tetragonal YNi<sub>2</sub>Al intermetallic (P4/mmm, tetragonal) (cell parameters taken from ScNi<sub>2</sub>Al) was studied in HSE06, where its calculated band gap equals 0.00 eV.

Within r2SCAN-L, kesterite BeCu<sub>2</sub>SnSe<sub>4</sub> is found to have a formation energy of -0.44 eV/atom.

hexagonal copper zinc arsenide (CuZnAs) (P6<sub>3</sub>mc, hexagonal) ((11-20) in-plane biaxial strain of +2.4%, no out-of-plane cell relaxation) was studied in PET-MAD-S 1.6 (machine-learned potential), where its lowest optical phonon at the zone centre (negative if imaginary) equals 34.24 cm⁻¹.

orthorhombic Ag<sub>10</sub>PtAu intermetallic (Fmmm, orthorhombic) was studied in PET-OMat-S (machine-learned potential), where its formation energy equals -0.02 eV/atom.